Computed values

Q: What does PBEsol give for the P interstitial in magnesia (in the q = -1 charge state)?
A: The minimum phosphorus–oxygen separation r_min is 1.64 Å, the P–O stretching force constant for the nearest O atom is 27.9 eV/Å², the shortest P–Mg distance around P (×3) is 2.22 Å, the radial force constant k_r between P and each of its 3 nearest Mg neighbours is 13.0 eV/Å², the P–Mg distance (4th to 6th nearest Mg atoms) is 2.40 Å and the k_stretch(P–Mg) for the 4th–6th nearest Mg is 5.1 eV/Å².

Q: What does HSE06 give for substitutional P on the Be site in wurtzite beryllia (in the q = +1 charge state) (remark: from a small supercell, whose images affect the defect strongly)?
A: The shortest P–O distance around P (×3) is 1.65 Å, the radial force constant k_r between P and each of its 3 nearest O neighbours is 17.5 eV/Å², the 4th shortest P–O interatomic distance is 2.29 Å and the k_stretch(P–O) for the 4th nearest O is 1.6 eV/Å².